First-principles data

RPBE run on CaIrZn3 (space group P4/nmm), (101) surface, slab: large finished: Ead of Cl using RPBE = -1.95 eV, adsorption energy of OH calculated with the RPBE functional = -1.22 eV, relative adsorption energy Ead(Cl) − Ead(OH) at the RPBE level = -0.73 eV
DFT-r2SCAN run on V5Ge3 (space group I4/mcm), (001) surface finished: surface energy σ = 1.80 J m⁻²
r2SCAN+rVV10 run on half-Heusler TiIrSn finished: elastic shear modulus = 43 GPa, Young's modulus (Y) = 118 GPa
DFT-r2SCAN run on Co2VGe (space group Fm-3m), (331) surface finished: workfunction = 4.22 eV